First-principles data

[DFT-LDA] Cu2SnCl6 (space group R-3): elastic tensor component C33 = 33.95 GPa, elastic tensor component C44 = 9.56 GPa, ν_VRH = 0.310
[DFT (PBEsol)] Zr3MoC2N2 (space group P-6m2, No. 187): elastic tensor component C33 = 550.0 GPa, elastic tensor component C44 = 120.3 GPa, ν_VRH = 0.271, longitudinal wave velocity of the polycrystalline aggregate = 7.928 km/s, aggregate shear-wave velocity V_S = 4.443 km/s, Debye characteristic temperature from elastic data = 652.7 K